Simulation summary

Calculations on ScPd3Ge (space group P21/m) with r2SCAN meta-GGA yield a cell volume per atom of 16.2 A^3/atom.

Calculations on PdNiO$_3$ (space group C2/m, #12) with r2SCAN+U yield a ΔH$_f$ of -0.78 eV/atom.

With r2SCAN+U, we obtain for NiKO$_2$ (space group P2$_1$/c, #14) a ΔH$_f$ of -1.20 eV/atom.

With r2SCAN+U, we obtain for ScFeZn$_2$O$_5$ (space group Pm, #6) a largest local moment of 3.81 Bohr magnetons, a volume magnetization μ$_{0M}$ of 0.00 T and an energetic preference for ferromagnetism over the lowest-lying alternative ordering of -154 meV per magnetic atom.

With r2SCAN meta-GGA, we obtain for SnRu$_8$V$_3$TiGe$_3$ (space group Pm$\bar{3}$m, #221) a crystal density of 10.08 g/cm^3, an energy relative to the most stable decomposition products of 22 meV atom⁻¹, an E$_{coh}$ per atom of 5.70 eV/atom and a total density of states (TDOS) at E$_F$ of 0.48 per eV per atom.

With spin-polarised G0W0 from HSE06 (with r2SCAN+U's spin-orbit coupling added), we obtain for VFeO$_3$ (space group R$\bar{3}$, #148) (start: HSE06) a SOC-corrected G₀W₀ bandgap (HSE06 starting point) of 1.64 eV, an energy separation between spin-up and spin-down conduction band minima from one-shot GW on HSE06 with spin-orbit interaction of 1.91 eV and an energy of the lowest unoccupied d state above the CBM (G0W0 on HSE06, with SOC) of 0.00 eV.

Calculations on Cu5InO4 (space group C2/c) with r2SCAN meta-GGA yield a total magnetic moment per atom of 0.00 μB per atom.

Calculations on orthorhombic Bi<sub>2</sub>IrO<sub>6</sub> (space group Pbca) with r2SCAN+rVV10 yield a cell volume per atom of 12.6 A^3/atom.

With r2SCAN meta-GGA, we obtain for Pd$_4$CaSi$_2$(2 1 1) (space group P4$_2$/mnm, #136) a surface formation energy of 1.29 J m-2.

With r2SCAN meta-GGA, we obtain for Cu$_3$GdO$_3$ (space group P2/c, #13) a cell volume per atom of 14.4 A^3/atom.

Calculations on CuThAsSe (space group P2$_1$/c, #14) with r2SCAN meta-GGA yield a crystal density of 8.49 g/cm^3 and an E$_{coh}$ per atom of 5.01 eV/atom.

With HSE06 hybrid DFT, we obtain for VAlCa$_2$O$_6$ (space group P2$_1$/c, #14) a theoretical electronic band gap of 2.99 eV.

Calculations on IrFe$_7$Nb$_8$Sb$_8$ (space group F$\bar{4}$3m, #216) with r2SCAN meta-GGA yield a compression modulus of 180 GPa.

Calculations on Heusler MnCo$_2$Si(1 1 0) with r2SCAN+rVV10 yield a work function φ of 4.78 eV.

Calculations on FeMn(0 1 1) (space group Pmmn, #59) with r2SCAN meta-GGA yield a work function φ of 3.63 eV.

Calculations on RbSrBi6 (space group Fm-3m) with r2SCAN+rVV10 yield a crystal density of 9.23 g/cm^3, an E$_{coh}$ per atom of 2.56 eV/atom and a total density of states (TDOS) at E$_F$ of 0.543 per eV per atom.

With r2SCAN meta-GGA, we obtain for SnTa (space group Imm2, #44) a crystal density of 12.20 g/cm^3, an energy relative to the most stable decomposition products of 150 meV atom⁻¹, an E$_{coh}$ per atom of 5.51 eV/atom and a total density of states (TDOS) at E$_F$ of 0.40 per eV per atom.

With r2SCAN+U, we obtain for CaMnO$_4$Se (space group P$\bar{1}$, #2) a cell volume per atom of 14.7 A^3/atom.

Calculations on Cu$_4$RbCsF$_{12}$ (space group C2, #5) with r2SCAN+U+rVV10 yield a cell volume per atom of 14.4 A^3/atom.

With r2SCAN meta-GGA, we obtain for GaZnON (space group Pmc2$_1$, #26) a shear modulus G of 66 GPa and an E of 175 GPa.

With r2SCAN+rVV10, we obtain for SmK$_3$Sb$_2$ (space group Ibam, #72) a crystal density of 3.35 g/cm^3 and an energy relative to the most stable decomposition products of 53 meV atom⁻¹.

Calculations on V$_2$SnLi$_2$O$_6$ (space group Pnma, #62) with r2SCAN+U yield a compression modulus of 123 GPa.

With r2SCAN+rVV10, we obtain for SnN$_2$O$_6$ (space group P2$_1$, #4) a total magnetic moment per atom of 0.00 μB per atom.

With HSE06 hybrid DFT, we obtain for GeO2 (space group P21/c) a total magnetic moment per atom of 0.00 μB per atom.

Calculations on Mo$_2$S$_5$ (space group P1, #1) with r2SCAN+rVV10 yield a cell volume per atom of 19.9 A^3/atom.

Calculations on TiFe$_2$BaO$_6$ (space group R3m, #160) with r2SCAN+U yield a crystal density of 5.49 g/cm^3 and an energy relative to the most stable decomposition products of 27 meV atom⁻¹.

Calculations on TaGaCoS$_5$ (space group P1, #1) with r2SCAN+rVV10 yield a theoretical minimum direct energy gap of 0.50 eV.

Calculations on HfMoO5 (space group Pbcm) with r2SCAN+rVV10 yield a ΔH$_f$ of -2.75 eV/atom.

With r2SCAN meta-GGA, we obtain for HfSi6 (space group Pmma) a ΔH$_f$ of -0.01 eV/atom.

With r2SCAN meta-GGA, we obtain for LiZnCo4Mo2N8 (space group P-42m) a compression modulus of 141 GPa.

Calculations on Fe$_8$Nb$_7$Sb$_8$ (space group F$\bar{4}$3m, #216) (double counting: fixed, bands: pbesol, kelvin: 600) with PBEsol+DMFT at 600 K with a fixed double counting yield a proportion of states on the magnetic ions at the poorer edge of the DMFT band gap, defined as 0 if the gap is absent or set by a broad band of 0.00 %.

With r2SCAN+rVV10, we obtain for CsKP2 (space group P212121) a ΔH$_f$ of -0.56 eV/atom.